Within r²SCAN, a (001) slab of CaNi2In2 (space group C2/m) (9.7 Å film) is found to have a surface energy of 1.13 J/m2.
A (010) slab of Hf2ZrTiN2 (space group Amm2) (11.2 Å film) was studied in MS-PBEl, where its work function equals 3.45 eV.
Within SevenNet-l3i5+D3(BJ) (machine-learned potential), a neutral O vacancy (next to 2 Bi and 1 In) in InBiO4 (space group P2/c) (24-atom cell, from the pure elements) is found to have a formation energy of 1.72 eV.
Within r2SCAN+rVV10, Mg5InY8Ga2 (space group I4mm) (far pair) is found to have a density of states within about 0.4 eV of the Fermi level of 0.730 states/eV per atom.
A (001) slab of MgV4S8 (space group F-43m) (4.9 Å film) was studied in PET-OMat-S+D3(BJ) (machine-learned potential), where its surface energy equals 0.58 J/m2.
Within HSE, a sulfur-on-oxygen substitution (site 3 of 4) in gamma-Y2Si2O7 (3.57% S) is found to have a calculated widest gap near the Fermi level of 6.075 eV and a calculated gap between filled and empty levels of 6.075 eV.
A two-dimensional crystal of W2SeTe3 (space group P2/m) (1 layer) was studied in DFT-LDA, where its calculated band gap equals 1.16 eV.
Within r²SCAN, Ru9Ir (space group P-6m2) is found to have a lattice constant a of 2.707 Å and a lattice constant c of 21.37 Å.